crystal & space group & functional & result \\
\hline
orthorhombic SSeSi & Cmmm & r2SCAN and r2SCAN+rVV10 & electronic permittivity 4.70; ionic permittivity 1.09; refractive index 2.17; birefringence 0.476; reflectance below the gap 0.136; electronic polarisability 9.80 Å³ per formula unit \\
Ba2Cu(AsO4)2 & C2/m & r2SCAN and HSE06 & electronic permittivity 2.81; ionic permittivity 4.14; refractive index 1.68; birefringence 0.071; reflectance below the gap 0.064; electronic polarisability 20.1 Å³ per formula unit \\
monoclinic CoCrS₃ & P2₁/m & DFT-HSE06 & electronic permittivity 11.3; refractive index 3.37; birefringence 0.466; reflectance below the gap 0.294; electronic polarisability 15.1 Å³ per formula unit \\
monoclinic Ag₂BiS₄Sc & P2/m & DFT-HSE06 & electronic permittivity 9.89; refractive index 3.15; birefringence 0.391; reflectance below the gap 0.268; electronic polarisability 29.9 Å³ per formula unit \\
ZnBeS2 & Pmc21 & DFT-HSE06 & electronic permittivity 5.05; refractive index 2.25; birefringence 0.035; reflectance below the gap 0.147; electronic polarisability 9.26 Å³ per formula unit \\
triclinic B₂BiMnO₆ & P-1 & r2SCAN+U and HSE06 & electronic permittivity 4.42; ionic permittivity 13.8; refractive index 2.10; birefringence 0.231; reflectance below the gap 0.126; electronic polarisability 13.8 Å³ per formula unit \\
trigonal Sr₃ZnTa₂O₉ (strontium zinc tantalate) & P-3m1 & DFT-HSE06 & electronic permittivity 3.99; refractive index 2.00; birefringence 0.015; reflectance below the gap 0.111; electronic polarisability 23.1 Å³ per formula unit \\
tetragonal ZnTiN₂ (zinc titanium nitride) & I-42d & DFT-HSE06 & electronic permittivity 6.72; refractive index 2.59; birefringence 0.090; reflectance below the gap 0.196; electronic polarisability 7.48 Å³ per formula unit \\
KMoO3(IO3) & P21/c & DFT-HSE06 & electronic permittivity 3.43; refractive index 1.85; birefringence 0.256; reflectance below the gap 0.089; electronic polarisability 15.0 Å³ per formula unit \\
triclinic AuEu₃O₆ & P-1 & PBEsol+U & electronic permittivity 5.28; ionic permittivity 11.5; refractive index 2.30; birefringence 0.328; reflectance below the gap 0.155; electronic polarisability 19.7 Å³ per formula unit \\
Sr2YFe3O8 & P4/mmm & DFT-HSE06 & electronic permittivity 4.66; refractive index 2.16; birefringence 0.041; reflectance below the gap 0.135; electronic polarisability 22.9 Å³ per formula unit \\
monoclinic Cr₃O₈ & C2/m & r2SCAN+U+rVV10 and HSE06 & electronic permittivity 5.58; ionic permittivity 17.1; refractive index 2.36; birefringence 0.590; reflectance below the gap 0.164; electronic polarisability 19.7 Å³ per formula unit \\